{"compound": "Zn2SnGeO6", "space_group": "R3", "system": "In incorporated on the Zn sublattice (site 2 of 2), 1 of 8 replaced", "method": "MACE-MPA-0 (machine-learned potential)", "ΔE_sub [eV]": 0.1}
{"compound": "Ga5Al2As7", "space_group": "Imm2", "system": "Zn incorporated on the Ga sublattice (site 3 of 3), 1 of 10 replaced", "method": "BEEF-vdW", "remark": "doubtful: it includes the strain energy of another functional's geometry", "ΔE_sub [eV]": 0.7}
{"compound": "RuRhZnSn", "space_group": "F-43m", "system": "Ag incorporated on the Zn sublattice, 1 of 8 replaced", "method": "PET-OMat-S (machine-learned potential)", "ΔE_sub [eV]": 1.3}
{"compound": "Ti3Sn", "space_group": "Pm-3m", "system": "Be incorporated on the Sn sublattice, 1 of 8 replaced", "method": "TM", "remark": "doubtful: it includes the strain energy of another functional's geometry", "ΔE_sub [eV]": 1.7}
{"compound": "Sc6Ru5Fe", "space_group": "C2/m", "system": "Os incorporated on the Ru sublattice (site 1 of 3), 1 of 10 replaced", "method": "r²SCAN", "ΔE_sub [eV]": 0.3}
{"compound": "aluminum arsenide", "space_group": "P42/mnm", "system": "Si incorporated on the As sublattice, 1 of 16 replaced", "method": "PET-OMat-S (machine-learned potential)", "ΔE_sub [eV]": 1.6}
{"compound": "Ba4Ir2O9", "space_group": "P-3m1", "system": "Se incorporated on the O sublattice (6-fold site), 1 of 18 replaced", "method": "r²SCAN", "remark": "doubtful", "ΔE_sub [eV]": 3.2}
{"compound": "MgMn2Pd5", "space_group": "C2/m", "system": "Zn incorporated on the Pd sublattice (next to 2 Mg, 4 Mn and 6 Pd), 1 of 20 replaced", "method": "r2SCAN+rVV10", "remark": "doubtful: it includes the strain energy of another functional's geometry", "ΔE_sub [eV]": 0.3}
{"compound": "stannite copper cobalt tin selenide", "system": "Hg incorporated on the Cu sublattice, 1 of 8 replaced", "method": "PBEsol", "ΔE_sub [eV]": 0.4}
{"compound": "alpha-cristobalite germanium dioxide", "space_group": "P41212", "system": "Pb incorporated on the Ge sublattice, 1 of 8 replaced", "method": "MACE-MPA-0 (machine-learned potential)", "ΔE_sub [eV]": 3.3}
{"compound": "potassium tritelluride", "space_group": "Pnma", "system": "Ra incorporated on the K sublattice, 1 of 16 replaced", "method": "PBEsol", "ΔE_sub [eV]": -1.1}
{"compound": "BaYSe2F", "space_group": "P4/mmm", "system": "In incorporated on the Y sublattice, 1 of 8 replaced", "method": "PET-OMAD-S (machine-learned potential)", "ΔE_sub [eV]": 4.5}
{"compound": "MnFe3B4", "space_group": "Pmm2", "system": "Zn substituting for Fe (site 3 of 3), 1 in 12", "method": "HSE06", "remark": "doubtful: it includes the strain energy of another functional's geometry", "ΔE_sub [eV]": 2.4}
{"compound": "cupric oxide", "space_group": "P42/mmc", "system": "W incorporated on the Cu sublattice, 1 of 16 replaced", "method": "r²SCAN", "ΔE_sub [eV]": -0.4}
{"compound": "RhPtGa4", "space_group": "P4/mmm", "system": "Al incorporated on the Ga sublattice, 1 of 16 replaced", "method": "LDA", "remark": "doubtful: it includes the strain energy of another functional's geometry", "ΔE_sub [eV]": -0.4}
{"compound": "LaIrPtGa2", "space_group": "Cmme", "system": "Cu incorporated on the Pt sublattice, 1 of 6 replaced", "method": "HSE06", "remark": "doubtful: it includes the strain energy of another functional's geometry", "ΔE_sub [eV]": 1.9}
{"compound": "UReB3", "space_group": "P63/mmc", "system": "La incorporated on the U sublattice, 1 of 6 replaced", "method": "HSE06", "remark": "doubtful: it includes the strain energy of another functional's geometry", "ΔE_sub [eV]": 1.8}
{"compound": "CaTi3Bi4", "space_group": "Fmmm", "system": "Ta incorporated on the Ti sublattice (site 2 of 2), 1 of 12 replaced", "method": "PBEsol", "ΔE_sub [eV]": 1.0}
{"compound": "trirutile zinc tantalate", "system": "Hf incorporated on the Ta sublattice, 1 of 8 replaced", "method": "HSE06", "remark": "doubtful: it includes the strain energy of another functional's geometry", "ΔE_sub [eV]": 1.4}
{"compound": "In3AlSe6", "space_group": "Cm", "system": "Hg incorporated on the In sublattice (4-fold site), 1 of 12 replaced", "method": "PET-OMat-S (machine-learned potential)", "remark": "doubtful: it includes the strain energy of another functional's geometry", "ΔE_sub [eV]": 1.6}
{"compound": "SnMoO4", "space_group": "I41md", "system": "Ta incorporated on the Mo sublattice, 1 of 4 replaced", "method": "r²SCAN", "remark": "not the ground state", "ΔE_sub [eV]": -3.1}
{"compound": "In5Ga3Te2Se6", "space_group": "P1", "system": "Sn incorporated on the In sublattice (site 1 of 5), 1 of 10 replaced", "method": "optPBE-vdW", "remark": "doubtful: it includes the strain energy of another functional's geometry", "ΔE_sub [eV]": 1.0}
{"compound": "TiNi5Si", "space_group": "P4/mmm", "system": "Ag substituting for Ni (12-fold site), 1 in 20", "method": "r²SCAN", "ΔE_sub [eV]": 1.8}
{"compound": "CdP2", "space_group": "Pna21", "system": "Tl substituting for Cd, 1 in 8", "method": "HSE06", "remark": "doubtful: it includes the strain energy of another functional's geometry", "ΔE_sub [eV]": 1.6}